First-principles data

At the PBEsol level, PbPt10Si (Pmmm, #47) shows an E_form of -0.12 eV atom⁻¹.
According to HSE06, Bi2Al6Ti15As (Fmmm, #69) has an E_form of -0.37 eV atom⁻¹.
According to HSE06, MgNa2GeS4 (I-42m, #121) has an E_form of -1.05 eV atom⁻¹.
At the PBEsol+D3 level, CuAu-ordered In0.5Ga0.5Sb (P-4m2, #115) (remark: doubtful: it includes the strain energy of another functional's geometry) shows an E_form of -0.09 eV atom⁻¹.
According to r2SCAN, ZnCd3Se2Te2 (R3m, #160) has an E_form of -0.64 eV atom⁻¹.
At the AM05 level, MnBiCu2Se4 (I-42m, #121) (remark: doubtful: it includes the strain energy of another functional's geometry) shows an E_form of -0.20 eV atom⁻¹.
According to LDA, CoGa2S4 (cobalt thiogallate) (P-3m1, #164) (remark: doubtful: it includes the strain energy of another functional's geometry) has an E_form of -0.67 eV atom⁻¹.
According to HSE06, VTiB2 (Amm2, #38) (remark: doubtful: it includes the strain energy of another functional's geometry) has an E_form of -0.95 eV atom⁻¹.
According to N12, Ni2CoFe4 (Fmm2, #42) (remark: doubtful: it includes the strain energy of another functional's geometry) has an E_form of 0.02 eV atom⁻¹.
According to SCAN+rVV10, V4C2SnGe (P-6m2, #187) (remark: doubtful: it includes the strain energy of another functional's geometry) has an E_form of -0.50 eV atom⁻¹.
At the WC level, Na3LuCl6 (R-3) shows an E_form of -2.10 eV atom⁻¹.
At the MS-B86bl level, Al2Ga2N3Sb (R3m, #160) shows an E_form of -0.43 eV atom⁻¹.
According to r2SCAN, TiCaCl5 (C2/c, #15) has an E_form of -2.21 eV atom⁻¹.
At the PBEsol level, LaBaP2O8 (P-3m1, #164) shows an E_form of -2.71 eV atom⁻¹.
At the MACE-MPA-0+D3(BJ) (machine-learned potential) level, In2AgCuS3Te (Cm, #8) shows an E_form of -0.41 eV atom⁻¹.
At the AM05 level, Al2CoIr2FeTi2 (P-4m2, #115) (remark: doubtful: it includes the strain energy of another functional's geometry) shows an E_form of -0.81 eV atom⁻¹.